{"compound": "electron-induced cleavage of a free GeF4(OH2) molecule into neutral GeF4, the H2O⁺ fragment ion and 2 outgoing electrons", "method": "ωB97M-V//ωB97X-D3(BJ)", "remark": "not checked against measurements", "0 K thermochemical threshold energy [eV]": 12.79}